r²SCAN+rVV10 run on β-Si3N4(10-10) with 4.5 NH2 per nm² and 4.5 NH per nm², after exchanging 1.5 NH2 per nm² for Br, 1.32 nm² surface cell finished: q_Si from Bader analysis before modification, averaged over surface Si that will bond to 1 added Br = 3.21 e, avg. Bader partial charge, surface Si carrying 1 added Br, after modification = 3.10 e, mean interatomic distance, prior to modification, along the Si–N back bonds that stay intact, for surface Si binding 1 added Br = 1.733 Å, mean d(Si–N) of intact back bonds, post-modification, surface Si with 1 added Br = 1.721 Å
r²SCAN+rVV10 run on initially clean NiSi(010) (Pnma setting, b the shortest axis) after adsorption of 14.2 S/nm², 1.13 nm² surface cell (remark: a rebuilt layer, which a real surface needn't reach; the starting surface has a lower form) finished: q_Ni from Bader analysis before modification, averaged over surface Ni that will bond to 2 added S = -0.43 e, avg. Bader partial charge, surface Ni carrying 2 added S, after modification = -0.10 e, mean interatomic distance, prior to modification, along the Ni–Si back bonds that stay intact, for surface Ni binding 2 added S = 2.309 Å, mean d(Ni–Si) of intact back bonds, post-modification, surface Ni with 2 added S = 2.329 Å
r²SCAN+rVV10 run on HCl-covered rutile GeO2(110) (3.7 HCl/nm², initially bare), 1.07 nm² surface cell (remark: sensitive to the slab's thickness) finished: q_Ge from Bader analysis before modification, averaged over surface Ge that will bond to 1 added Cl = 2.53 e, avg. Bader partial charge, surface Ge carrying 1 added Cl, after modification = 2.48 e, mean interatomic distance, prior to modification, along the Ge–O back bonds that stay intact, for surface Ge binding 1 added Cl = 1.852 Å, mean d(Ge–O) of intact back bonds, post-modification, surface Ge with 1 added Cl = 1.907 Å
r²SCAN+rVV10 run on Si(111) slab with Cl surface coverage of 3.9 atoms per square nanometre, built from the bare (2×2) surface with adatoms and rest atoms, 1.53 nm² surface cell finished: q_Si from Bader analysis before modification, averaged over surface Si that will bond to 1 added Cl = 0.24 e, avg. Bader partial charge, surface Si carrying 1 added Cl, after modification = 0.73 e, average initial length of the Si–Si back bonds left unbroken by the modification, for surface Si atoms that bond to 1 added Cl = 2.410 Å, d_bb(Si–Si), mean over intact back bonds, after modification, surface Si bonded to 1 added Cl = 2.436 Å
r²SCAN+rVV10 run on C54-type TiSi2(001), clean and reconstructed, after F adsorption at 11.5 nm⁻², 1.57 nm² surface cell (remark: a rebuilt layer, which a real surface needn't reach) finished: q_Ti from Bader analysis before modification, averaged over surface Ti that will bond to 1 added F = 1.24 e, avg. Bader partial charge, surface Ti carrying 1 added F, after modification = 1.35 e, average bond length d_avg of unbroken back bonds to Si and Ti (pre-modification, surface Ti that bonds to 1 added F) = 2.682 Å, average bond length d_avg of unbroken back bonds to Si and Ti (modified surface, surface Ti bonded to 1 added F) = 2.702 Å
r²SCAN+rVV10 run on hydroxylated MgO(111), with 13.1 bridging OH per nm², after adsorbing 8.7 HCl per nm², 0.92 nm² cell (remark: a rebuilt layer, which a real surface needn't reach) finished: average Bader charge before modification on lifted surface Mg bonded to 3 added Cl = 1.75 e, post-modification mean Bader charge, lifted surface Mg bonded to 3 added Cl = 1.73 e, avg. Mg–O backbond length, pre-modification (only bonds left intact, raised surface Mg with 3 added Cl attached) = 2.015 Å, Mg–O bond length following modification, averaged over the intact back bonds of raised surface Mg bonded to 3 added Cl = 2.037 Å
r²SCAN+rVV10 run on OH-terminated a-SiO2 with 4.1 HF/nm² adsorbed (rearranged structure), 1.45 nm² surface cell (remark: a rebuilt layer, which a real surface needn't reach; one patch of a glass that a learned potential made) finished: average Bader charge before modification on lifted surface O bonded to 1 added H = -1.68 e
r²SCAN+rVV10 run on hydroxylated monoclinic ZrO2(001), with 7.5 bridging OH per nm², after adsorbing 5.6 HF per nm², 1.07 nm² cell (remark: a lower structure may exist; a rebuilt layer, which a real surface needn't reach) finished: q_Zr from Bader analysis before modification, averaged over surface Zr that will bond to 1 added F = 2.66 e, avg. Bader partial charge, surface Zr carrying 1 added F, after modification = 2.73 e, mean interatomic distance, prior to modification, along the Zr–O back bonds that stay intact, for surface Zr binding 1 added F = 2.146 Å, mean d(Zr–O) of intact back bonds, post-modification, surface Zr with 1 added F = 2.176 Å